{"formula": "Cu2Na2O6Te", "sg": "C2/m", "case": "nitrogen-on-oxygen substitution (4-fold site), 1-in-24 replacement", "xc": "DFT (PBE)", "total magnetic moment per cell [μ_B]": 1, "largest atomic spin magnetic moment [μ_B]": 0.556}